DFT results

Calculations on a C atom (in C9H17N2O3Zr; bonded to H, 2 C and Zr; one of 5 alike) of the adsorbed product of the step O-Zr(C5H5)(NMe2)2* + O3 → O-Zr(C5H5)(NMe2)(NMeCH2-OOOH)* (earlier: ZrCp(NMe2)3 binds at O-H and loses NMe2 as HNMe2) on low-cristobalite SiO2 (101) facet terminated by single silanols at 4.9/nm² (surface coverage 0.61 nm⁻²) with PBEsol ΔSCF on r²SCAN+rVV10 geometries (remark: its lab check passed, but had no case like this; the product may have lower forms) yield a C 1s core-level binding energy (CLBE, from the surface's pre-adsorption vacuum level, aligned to one measured peak) of 290.50 eV.